First-principles data

compound & system & method & remark & result \\
\hline
(100)-(2×1) Si$_{0.5}$Ge$_{0.5}$ with one H on each dimer atom & etch step (*Ge)2(*SiH)GeH + HCl(g) → (*Ge)(*SiH)GeHCl + *GeH (HCl breaking the Ge-Ge back bond), lateral cell area of 1.22 nm² & HSE06-D3(BJ)//r²SCAN+rVV10 & not checked against measurements; one random arrangement of the alloy & reactant adsorption energy before reaction (negative means binding) -0.25 eV; reaction energy from the separated reactants to the product 0.12 eV \\
α-cristobalite SiO2(101) with 4.9 single silanols per nm² & reaction O-AlCl2* + H → O-AlCl* + HCl (ligand's removal by a hydrogen atom; following O-H* + AlCl3 → O-AlCl2* + HCl; the grafted Al is bonded to one O and one OH of the surface), 1.63 nm² cell & ωB97M-V//r²SCAN+rVV10 & not checked against measurements & reactant adsorption energy (negative if bound) 0.04 eV; energy of reaction between isolated reactants and isolated products 1.07 eV; energy of the adsorbed products relative to the separated reactants, before desorption 0.71 eV; energy of desorption of the gaseous product 0.37 eV \\